crystal & space group & system & theory & remark & result \\
\hline
SrCa3Zn & Cm & (010) surface, 6.2 Å film & hybrid DFT (HSE06) & - & calculated energy gap 0.00 eV \\
Sn₇Ge₆Si₃ & P3m1 & As atom occupying a Sn lattice site (As_Sn) (site 5 of 7), 1 in 21 & DFT (r2SCAN) & - & cell parameter a 4.236 Å; c lattice constant 28.08 Å; mean dopant-site bond length (CN = 4) 2.582 Å; relative change in mean atomic volume -0.591 % \\
rubidium hydrogen sulfide (RbHS) & P2₁/m & (010) slab, 10.1 Å film & r2SCAN+D3(BJ) & - & conduction band minimum below the vacuum level 1.26 eV \\
IrCo & R3m & - & SevenNet-l3i5 (machine-learned potential) & not the ground state & C44 107.7 GPa; Poisson's ratio from the Hill-averaged bulk and shear moduli 0.309 \\